Calculated properties

formula; case; functional; remark; result
symmetric (301)[010] tilt boundary of a rutile TiO2 bicrystal; -; DFT-r2SCAN; not checked against measurements; energy per unit area to cleave the defect-free crystal along the boundary planes 2.32 J/m2
bare Cu(100); ordered monolayer of the carboxylic acid C13H26O2 (R-COOH → RCOO* + ½ H2, R = dodecyl); r2SCAN+rVV10 on rev-vdW-DF2 geometries; this kind of calculation missed its lab check; coverage Γ of lowest E per molecule (tested at 3.94, 4.51 and 5.26) 3.94 molecules/nm²
tetragonal (P42/nmc) ZrO2 with Ce on 3.12% of the cation sites; stress-free, one quasi-random Zr31CeO64 cell; DFT-HSE06; not checked against measurements; calculated VBM–CBM gap (counting any defect levels) 4.5 eV
ZnEt2 adsorbed on bare TiN(100); non-dissociative adsorption, θ = 0.56 nm⁻²; rev-vdW-DF2; -; shortest Zn-N bond length between adsorbate and surface 2.13 Å
a-Al2O3 (7.2 F/nm²); "surface F atom (bonded to Al; accepting an H bond from Cl; 0.4 Å above the adsorbate-free surface's top heavy atom) beside intact adsorbed HCl, adsorbate coverage of 0.90 per nm²"; r2SCAN+rVV10; "one small patch, and a learned potential made the glass; the surface is metastable, as it has a lower form; a bond of the surface opens"; "d(F–Al) 1.70 Å; length of the hydrogen bond accepted from chlorine, measured between H and the acceptor 1.54 Å"
one Ag atom on suspended single-layer 1H-WS2 with two vertically aligned S vacancies, one per face; -; HSE06+rVV10 on r2SCAN+rVV10 geometries; the same calculation in r2SCAN+rVV10 missed its lab check; "E_bind at the most favourable binding site, free-atom reference, positive when bound 2.26 eV; transition-state energy for penetration relative to the free atom 2.74 eV; ΔE_min (ref. adatom on pristine sheet) -1.69 eV; saddle-point energy for permeation through the sheet, relative to an adatom on the pristine sheet 3.31 eV"
CFCl2⁺ formation from gas-phase CFCl2Br (e⁻ + CFCl2Br → CFCl2⁺ + Br + 2e⁻); -; B2GP-PLYP-D3(BJ)//ωB97X-D3(BJ); this method's mean absolute error is over its lab check's limit; thermochemical reaction threshold ΔE(0 K) 10.61 eV
amorphous HfO2 surface bearing 6.7 OH groups per nm²; "reaction MoCl5 → MoCl4* + Cl* at a full inhibitor layer of acetic acid (bound by AcOH + OH* → C2H3O2* + H2O; 6.7 per nm²), cell footprint 1.19 nm²"; HSE06-D3(BJ)//r2SCAN+rVV10; "not checked against measurements; from a constrained structure, not a true saddle; one patch of a glass that a learned potential made"; "transition-state energy referenced to the reactants at infinite separation 3.90 eV; activation barrier from the adsorbed state 5.31 eV; inhibitor-induced shift in transition-state energy (inhibited minus uninhibited surface, each at its best site) 6.80 eV"
Al_Ga accompanied by added F near the interface of an a-SiO2 layer on a-InGaZnO4 (model #2); in the amorphous InGaZnO4, 4.1 Å away from interface 1; DFT-HSE06; "one site in one model; includes a wider rearrangement of the stack; not checked against measurements"; "EB, positive when bound, relative to interstitial F 7.0 Å deep in amorphous InGaZnO4, EF = E_VBM of amorphous InGaZnO4 -0.60 eV; EB, positive when bound, relative to interstitial F 7.0 Å deep in amorphous InGaZnO4, EF at the centre of the amorphous InGaZnO4 gap 0.11 eV; energy to release F to an interstitial site 7.0 Å into amorphous InGaZnO4, Fermi level at the CBM of amorphous InGaZnO4 0.11 eV"
adsorbate-free TiN(100) versus a-Si3N4 with coverages of 4.3 NH2 nm⁻² and 4.3 NH nm⁻²; "initial uptake of RuO4 after the inhibitor pivalic acid (100 Pa; a full layer wherever it stays), precursor partial pressure 10 Pa"; transition-state theory on optB88-vdW//r2SCAN+rVV10 (no better than guessing on published processes); "r2SCAN+rVV10 missed its lab check on sticking probabilities; first steps on ideal surfaces, not a film's selectivity; one patch of a glass that a learned potential made; the slab has a lower form; this approach missed its lab check on selectivity; uptake on Si3N4 is rough; uptake on TiN(100) is rough"; "lg of the uptake rate on TiN(100) relative to that on Si3N4, at 250 °C 2.3; lg of the uptake rate on TiN(100) relative to that on Si3N4, at 350 °C 2.0"
dimerized Si(100)-(2×1) with one terminal Si-H bond per dimer atom; "etch step (*O)(*Si)(*SiH)SiF + HF(g) + H2O(g) → (*O)(*SiH)SiF2 + *SiH + H2O(g) (HF breaking the Si-Si back bond, with H2O as the proton's relay; O inserted in one of its back bonds), computational cell spanning 1.18 nm² in the surface plane"; r2SCAN+rVV10; the saddle covers only a later part of the step; "change in zero-point energy from the adsorbed reactant to the transition state -0.01 eV; zero-point energy correction to the TS energy with respect to the isolated reactants 0.15 eV"
α-cristobalite SiO2(101) surface with 4.9 single silanol groups per nm²; "N atom (in C16H41HfN4; bonded to 2 C and Hf; N-C 1.45 to 1.46 Å, N-Hf 2.03 Å; one of 2 alike) of reacted Hf(NEt2)4 (turned into C16H41HfN4 (with H from the slab, on O)), adsorbate coverage of 0.61 per nm²"; PBEsol ΔSCF on r2SCAN+rVV10 geometries; "its lab check passed, but had no case like this; other products may be lower"; nitrogen 1s ionisation energy referred to the adsorbate-free surface's vacuum level after calibration against a single measured line 402.54 eV